Simulation summary

| formula | case | theory | remark | result |
|---|---|---|---|---|
| a free-standing (100) film of 6 cation layers cut from polar orthorhombic (Pca21) Hf0.5Zr0.5O2 | polar axis c, Hf and Zr in alternate planes, with 1 × (3 O replaced by 2 N) on each face per 26 Å² cell | one-shot HSE06 on r2SCAN+rVV10 orbitals and geometries | not checked against measurements; the k-mesh can miss a band edge | ionisation energy E<sub>I</sub> on the P+ side 6.87 eV; IP (P⁻ surface) 7.13 eV; P+ surface electron affinity 2.91 eV; E<sub>vac</sub> − E<sub>CBM</sub> at the negative polar face 3.17 eV; calculated bandgap (counting any surface states) 4.0 eV |
| vacuum-separated HfO<sub>2</sub> (100) slab containing 6 cation planes and constructed from the antipolar orthorhombic structure (space group Pbca) | indexed with a = 10.0 Å, b = 5.2 Å, c = 5.0 Å, coverage of 4 H<sub>2</sub>O per 26 Å² on each surface | one-shot HSE06 on r2SCAN+rVV10 orbitals and geometries | not checked against measurements; some molecules are loosely bound and turn easily; sensitive to the arrangement of H; the k-mesh can miss a band edge | mean ionization potential (IP) of the top and bottom surfaces 8.65 eV; EA (average of both surfaces) 2.41 eV; calculated bandgap (counting any surface states) 6.2 eV |
| polar o-phase (Pca21) ZrO<sub>2</sub> (101) film with 8 layers of metal ions and vacuum on both sides | P<sub>s</sub> along c, 1×2 surface mesh, O²⁻ added to and removed from the positive and negative faces respectively, 1 each per 74 Å² cell | r2SCAN+rVV10 | the same calculation in HSE06 missed its lab check; the k-mesh can miss a band edge | ionization energy from the bulk VBM at the positive polar surface 6.83 eV; ionization energy from the bulk VBM at the negative polar surface 6.43 eV |